Simulation summary

ZnCd5Te6 in P31m, (0001) plane strained biaxially by -1% by Stillinger-Weber (force field) → V/N 32.6 Å^3/atom